First-principles data

According to harmonic transition-state theory on rev-vdW-DF2, HI dissociation (HI* → H* + I*) on Al/Ni-terminated NiAl(110) carrying 7.5 preadsorbed I per square nanometre (lateral cell area: 0.94 nm²) (remark: this method missed its lab check on clean surfaces' barriers; the layer rearranges into a higher form than its reference, and a lower one may exist; the barrier may be too high, as the path starts above the reactants' lowest state) has a log10 kb (s⁻¹ per site, unit coverages) at 300 °C of 7.6.
At the harmonic transition-state theory on rev-vdW-DF2 level, CuI* decomposition to Cu* + I* over Al-terminated θ-CuAl2 (001) pre-covered by 15.7 Al nm⁻² (lateral cell area: 1.46 nm²) (remark: this method missed its lab check on clean surfaces' barriers; the surface itself rearranges; an adsorbed state may be short-lived) shows a log10 kb (s⁻¹ per site, unit coverages) at 300 °C of 10.5.
According to harmonic transition-state theory on optB88-vdW//rev-vdW-DF2, the conversion of surface-bound SiH4 to surface-bound SiH3 and one H adatom on Ir(211) with acac preadsorbed at an areal density of 1.6 nm⁻² (1.82 nm² cell, acac: acetylacetonate) (remark: the same calculation in rev-vdW-DF2 missed its lab check on clean surfaces' barriers; a bond is so stretched that an adsorbate may be little more than its pieces; the layer rearranges into a higher form than its reference, and a lower one may exist; an adsorbed state may be short-lived; the layer has a lower arrangement that the search missed; counts from the reactant's rearranged layer; the search may have missed a lower arrangement of the layer; the saddle is mainly another motion than the bond's breaking; further bonds break past the saddle) has a log10 kb (s⁻¹ per site, unit coverages) at 300 °C of -13.0.
At the harmonic transition-state theory on RPBE//rev-vdW-DF2 level, the surface reaction CH3OH_ads → CH3_ads + OH_ads on Mo(321) with a F precoverage of 10.8 × 10¹⁴ atoms/cm² (lateral cell area: 1.11 nm²) (remark: a structure isn't fully relaxed) shows a log10 kb (s⁻¹ per site, unit coverages) at 300 °C of 1.5 and a log10 of the reactive uptake coefficient at 300 °C, excluding site blocking by the layer of -12.0.